Computed values

Ba₂Mg₂TeSe₃ (Pm, #6) was studied in r²SCAN (remark: doubtful), where its electron band mass equals 0.66 m_e.